First-principles data

We ran PBE0 on Na$_{2}$SrMgBi$_{2}$ in P-4m2, #115 (remark: without LO-TO splitting) and found that its highest optical phonon frequency at Γ is 187 1/cm. We ran GGA-PBEsol on NiCu$_{3}$ in Pm-3m, #221 (in the unit cell of NiPt$_{3}$) (remark: without LO-TO splitting) and found that its highest optical phonon frequency at Γ is 135 1/cm.